Simulation summary

compound; symmetry; system; method; remark; result
CuAu-I ordered In0.5Ga0.5As; #115; complex of a H interstitial and a Be substitutional on Ga, In and Ga in alternate (001) planes (the real alloy is mostly random), charge 0, Cs symmetry, local vibrational mode: the 3rd highest of 6; r2SCAN meta-GGA; "the cell may be too small; less sure, as it changed much with one k-point"; "harmonic vibrational frequency 506 1/cm; harmonic LVM frequency ω after D-for-H substitution at the defect 503 1/cm"
ordered ZnSe0.25S0.75; #215; Ag substitutional on Zn, alloy with an ordered atomic arrangement; DD-RSH-CAM; "a charge may not be stable; a lower state may be missing; this method missed its lab check on levels"; 300 K emission peak width (FWHM) for capture of a CBM electron by the 0 charge state 0.30 eV
chlorine substituting for oxygen in amorphous InGaZnO4 generated with a cooling rate of 3 K/ps; -; -; DD-PBE0; "a learned potential made the glass; not checked against measurements; a lower hop is often missed; one hop doesn't show how mobile it is; the sites that gave a value needn't be typical"; σ over sites of the minimum single-hop migration barrier, Cl at q = +1 0.83 eV
elementary step cyclo[CCHCHCHCHCH]* + O* -> cyclo[CCCHCHCHCH]* + OH* on the Ir(100) surface; -; -; harmonic transition-state theory on RPBE//rev-vdW-DF2; the barrier may be too low, as DFT didn't follow the whole path; "log10 k_fwd (s⁻¹ per site, unit coverages) at 200 °C 4.8; log10 k_fwd (s⁻¹ per site, unit coverages) at 300 °C 6.2; log10 k_fwd (s⁻¹ per site, unit coverages) at 400 °C 7.2; log10 kb (s⁻¹ per site, unit coverages) at 300 °C 1.7"
amorphous SiO2 with 2.1 OSiMe3 and 2.1 OH per nm²; -; "surface C atom (bonded to 3 H, and to B of the adsorbate; 0.3 Å below the adsorbate-free surface's top heavy atom) beside reacted BCl3 (split into CH3BCl2 (with CH3 from the slab, with no bond to the surface) and Cl (on Si)), coverage 0.69 per nm²"; PBEsol ΔSCF on r²SCAN+rVV10 geometries; "its lab check passed, but had no case like this; one small patch, and a learned potential made the glass; the surface is metastable, as it has a lower form; other products may be lower"; EB(C 1s) (adsorbate-free surface E_vac = 0, calibrated to one experimental line) 289.35 eV
rutile SnO2; -; complex of a Zn substitutional on Sn and an Al substitutional on Sn, charge -2, spin 1/2, about Cs symmetry, nucleus: Sn with 6 O at 2.02 to 2.09 Å, 4.8 Å from the atom with the most spin; HSE06 hybrid DFT; -; Voronoi atomic spin population ρ -0.001 electrons
4H-SiC; -; complex of a Cl substitutional on C and an Al substitutional on Si, 4H polytype, charge +1, spin 1/2, on the hexagonal site of C and the hexagonal site of Si, about Cs symmetry, nucleus: C with 4 Si at 1.86 to 1.90 Å, 4.37 Å from the atom with the most spin, mean of 2 alike; r²SCAN on HSE06 geometries; -; Voronoi atomic spin population ρ 0.013 electrons
hafnon (HfSiO4); -; complex of a Si-on-Hf antisite and a Si-on-Hf antisite, charge +2, spin 1, about C1 symmetry, nucleus: O with 1 Si at 1.67 Å and 1 Hf at 2.16 Å, 2.84 Å from the atom with the most spin; HSE06 hybrid DFT; -; p contribution to the site's PAW-sphere spin magnetisation 0.670 electrons
surface reaction CO2* → CO* + O* over η2-CuAl(001) (Al/Cu termination, b < c < a setting); -; -; harmonic transition-state theory on optB88-vdW//rev-vdW-DF2; the same calculation in rev-vdW-DF2 missed its lab check on barriers; "base-10 logarithm of the forward reaction rate constant in s⁻¹ at 200 °C 5.0; base-10 logarithm of the forward reaction rate constant in s⁻¹ at 300 °C 6.5; base-10 logarithm of the forward reaction rate constant in s⁻¹ at 400 °C 7.6; log10 kb (s⁻¹ per site, unit coverages) at 300 °C 6.0; log₁₀ of the surface reaction probability per collision from the gas phase at 300 °C 0.0"
Al(C2H5)2Cp adsorbed on Al/Ru-terminated RuAl(110); -; -; rev-vdW-DF2; "this method missed its lab check on binding energies; an adsorbate's ring lies on the surface, and has nearly left its metal"; "ΔG_ads (harmonic approximation, 200 °C, 10 Pa) -1.65 eV; ΔG_ads (harmonic approximation, 300 °C, 10 Pa) -1.30 eV; ΔG_ads (harmonic approximation, 400 °C, 10 Pa) -0.96 eV"
TiB2; P6/mmm; Be migration by the vacancy mechanism, on Ti's site, paired with a vacancy of Ti, rich limits set by the pure elements or spontaneous vacancies, ignoring other compounds; PBEsol on r²SCAN geometries; "the same calculation in r2SCAN missed its lab check; may not be converged with the cell's size; diffusion in real samples may be far faster"; "activation energy of diffusion with equilibrium vacancies, Ti-rich 10.54 eV; activation energy of diffusion with equilibrium vacancies, B-rich 7.15 eV"
amorphous-phase HfOF2; -; reaction Hf(HCOO)* + F* + HCOOH(g) → Hf(HCOO)2* + HF(g) at a top Hf atom (originally bonded to 6 F), surface area of 1.39 nm² per cell; rev-vdW-DF2//r²SCAN+rVV10; "not checked against measurements; a state may be metastable; one site of one small amorphous model"; ΔE_rxn for the ligand-uptake step -0.31 eV
clean Si(111)-2×2 with adatoms; -; band of the Si-H stretch of SiH bonded to three Si (one mode per cell) at the reacting site after the step AsH3(g) → AsH2* + H* (at an adatom and the nearest rest atom (bare Si and bare Si)), in-plane cell area of 1.5 nm²; GGA-PBEsol; "not checked against measurements; the product may have lower forms; rough, from few k-points"; in-plane IR intensity per cell (x + y) 1.1 km/mol
wurtzite Al0.67Sc0.33N(0001) capacitor with short-circuited Pt(111) electrodes; -; 8 cation planes, ordered alloy with zigzag minority-cation chains, fcc Pt in-plane strained to the film, abrupt interfaces and one domain, metal atoms of the top electrode's first plane replaced by Nb, polarization pointing into the film from the top interface; r²SCAN+rVV10; "not checked against measurements; an electrode reconstructed"; mid-film out-of-plane polarization as a fraction of the bulk value 107 %
substitutional In on the Ti site in amorphous Ru50Ti50; -; averaged over the different sites; RPBE on r²SCAN geometries; "the same calculation in r2SCAN missed its lab check; a learned potential made the glass; only 1 site gave a value; sites were chosen for an easy hop of the host's atom"; excess activation energy of vacancy-mediated hopping over Ti's own (hop barrier difference less vacancy binding) 0.03 eV
wurtzite GaN with 12.5% Zn and 12.5% Ge on the cation sublattice; -; relaxed lattice parameters and positions (zero stress), one Ga36Zn6Ge6N48 SQS, no configurational averaging; DFT-LDA; not checked against measurements; kt^2 1.5 %
substitutional B on the Si site with added H near the Si3N4/Si(001) interface; -; in the silicon, 0.7 Å away from interface 1; HSE06 hybrid DFT; "one site in one model; this method missed its lab check"; isotropic 29Si hyperfine splitting constant of the atom bearing the most spin density, in the -1 charge state -272.2 MHz
cubic BP; -; Cl substitutional on P, q = +2; PBEsol (partly with r²SCAN force constants) + T-matrix; "not checked against measurements; from a small supercell, whose images affect the defect strongly"; lowest resonance frequency of phonon scattering from scattering phase shifts, sharp and broad resonances alike 4.5 THz
interstitial phosphorus just below the Al/Ni-terminated (110) surface of NiAl; -; 1.4 × 10¹⁴ P atoms/cm², most stable position in the 2.15–4.3 Å depth range; rev-vdW-DF2; "this method missed its lab check on pure metals; a host atom moved far off its site; metastable, as a structure with a displaced host atom lies lower"; "ΔE_abs for PH3(g) → P(abs) + 3/2 H2(g) (negative if exothermic) 2.71 eV; energy relative to the adsorbed state P* 3.75 eV"
an O vacancy near the interface of amorphous ZrO2 on amorphous Al2O3; -; 1.8 Å into the amorphous ZrO2 from interface 1; HSE06 hybrid DFT; "one site in one model; the glass itself may hold the carrier; a lower structure may be missing; this method missed its lab check"; (+2/+1) charge transition level above the a-ZrO2 VBM 4.51 eV
amorphous In-Ga-Zn oxide (In:Ga:Zn = 3:1:2); -; "Zn atom (bonded to 4 O; 3.50 Å from the defect) at an O vacancy (charge 0; the missing O was bonded to 3 In; nearest metals In at 1.9 Å, In at 1.9 Å, In at 2.3 Å, Zn at 3.5 Å and Zn at 3.5 Å)"; r2SCAN meta-GGA; "such values missed their lab check; a learned potential made the glass; the sign means little, as η is near 1"; "⁶⁷Zn quadrupole coupling C_Q (eQV_zz/h) 21.0 MHz; EFG tensor asymmetry 0.91"
reaction NiCp(NO)(g) + 5 HCOOH(g) → Ni(s) + 10 CO(g) + 15/2 H2(g) + NO(g); -; -; CCSD(T) with measured sublimation enthalpies; -; enthalpy of reaction at 298 K 7.34 eV
reaction Al(iPr-amd)(CH3)* → Al(CH3)* + iPr-amd* on Co(0001); -; iPr-amd: N,N'-diisopropylacetamidinate; harmonic transition-state theory on r²SCAN+rVV10//rev-vdW-DF2; the same calculation in rev-vdW-DF2 missed its lab check on barriers; "base-10 logarithm of the forward reaction rate constant in s⁻¹ at 200 °C 5.8; base-10 logarithm of the forward reaction rate constant in s⁻¹ at 300 °C 6.9; base-10 logarithm of the forward reaction rate constant in s⁻¹ at 400 °C 7.7; log10 kb (s⁻¹ per site, unit coverages) at 300 °C 6.8"
gaseous WO2(NEt2)2⁺; -; doublet, cation of: bis(diethylamido)dioxotungsten; ωB97X-D3(BJ); -; "stockholder (Hirshfeld) charge on W 0.82 e; charge on each oxygen atom by Hirshfeld partitioning -0.31 e; least positive Hirshfeld charge on one diethylamido ligand 0.25 e; most positive Hirshfeld charge on one diethylamido ligand 0.56 e; net Hirshfeld spin population at the W site -0.05; minimum stockholder (Hirshfeld) spin population at an individual O atom 0.00"
amorphous InZnO_x (In/Zn = 2/1); -; "O atom (bonded to 2 In and 2 Zn; 2.87 Å from the defect) at interstitial H (charge +1; as a hydroxyl; nearest metals Zn at 2.4 Å, In at 2.8 Å, In at 2.8 Å, In at 2.9 Å and In at 3.2 Å)"; HSE06 on r²SCAN geometries; "such values missed their lab check; a learned potential made the glass; the sign means little, as η is near 1"; ¹⁷O quadrupolar coupling constant C_Q 1.88 MHz
splitting of surface-bound Ta(CH3)3Cl2 into adsorbed Ta(CH3)3Cl and one chlorine adatom on the aluminum-terminated (110) face of Al3Ta precovered with 17.2 hydrogen atoms per square nanometer; -; in-plane cell area 1.4 nm²; rev-vdW-DF2; "this method missed its lab check on clean surfaces' barriers; the barrier may be too high, as the path starts above the reactants' lowest state; the surface itself rearranges; the layer rearranges into a higher form than its reference, and a lower one may exist; the search may have missed a lower arrangement of the layer; may include a further rebuilding of the surface; it binds differently on the clean surface"; ΔEa,app (covered − clean), with gas-phase reference states 0.41 eV
amorphous phase of Hf2Si2O5N2; -; reaction Si-O + HCl → Si-Cl + H-O of one molecule with one Si-O bond, for one representative 1.67 Å Si–O bond, attacked Si coordinated by 2 O and 2 N, leaving O by 2 Si, Si–O–Si angle 129°; r²SCAN on r²SCAN+rVV10 geometries; "barely checked against measurements; a learned potential made the glass; other bonds change too; probably about 0.2 eV too low, to judge by coupled cluster on molecules; the search is unsure in glasses with a metal; the highest of 2 saddles"; "TS energy (relative to the isolated molecule and bare glass) 2.02 eV; activation energy Ea from the lowest-energy pre-reaction state at the bond 0.18 eV"
amorphous 1:1:2 indium-gallium-zinc oxide; -; "O atom (bonded to 3 In; 3.25 Å from the defect) at interstitial H (charge +1; as a hydroxyl; nearest metals Zn at 2.4 Å, Zn at 2.4 Å, Zn at 2.5 Å, In at 2.7 Å and Zn at 2.8 Å)"; r2SCAN meta-GGA; "not checked against measurements; a learned potential made the glass; includes a lasting rearrangement of the glass; without the cell's charged background, about 0.2 eV higher per unit of positive charge; with the core hole its sign may differ"; "initial-state O 1s core-level binding energy shift relative to the O average in the defect-free film -0.52 eV; initial-state contribution to the O 1s binding energy shift, referenced to the same atom with no defect present 0.02 eV"
gas-phase silylation Ni(CH2CHCH2)Cp + Si2Cl6 → Ni(SiCl3)Cp + SiCl3CH2CHCH2; -; -; ωB97M-V//ωB97X-D3(BJ); -; "tunneling factor κ from the Eckart model at 100 °C for the triplet pathway's highest transition state 1; tunneling factor κ from the Eckart model at 200 °C for the triplet pathway's highest transition state 1; tunneling factor κ from the Eckart model at 300 °C for the triplet pathway's highest transition state 1; tunneling factor κ from the Eckart model at 400 °C for the triplet pathway's highest transition state 1"
diamond-cubic Ge; -; complex of substitutional Si and substitutional N, experimental lattice parameters, charge state -1, Cs symmetry; HSE06 hybrid DFT; -; N-Si bond distance at the defect in the 64-site cell with one k-point 1.772 Å
β-Ga2O3 (C2/m) containing Ce_Ga defects at 6.3×10²⁰ cm⁻³ (1.67% of all Ga sites); -; supercell with periodic neutral dopants, first shell 6 O, lattice vectors of the undoped host (r2SCAN); r2SCAN meta-GGA; "not checked against measurements; dopant states pin the Fermi level, so the carrier count is an estimate"; difference in Fermi level depth in the conduction band (with SOC minus without, undoped host, rigid bands, equal electron count) 0.000 eV
amorphous HfO2 with 6.7 F atoms/nm²; -; "C atom (bonded to 3 H and C; 0.5 Å above the adsorbate-free surface's top heavy atom) of intact adsorbed AlEt3, θ = 0.84 nm⁻²"; r²SCAN ΔSCF on r²SCAN+rVV10 geometries; "its lab check passed, but had no case like this; one small patch, and a learned potential made the glass; the surface is metastable, as it has a lower form"; EB(C 1s) (adsorbate-free surface E_vac = 0, calibrated to one experimental line) 289.38 eV